First-principles data

At the PBEsol level, Gd$_{3}$AlO [P$\bar{4}$m2] (at 3 GPa) shows a theoretical bandgap of 0.0 eV.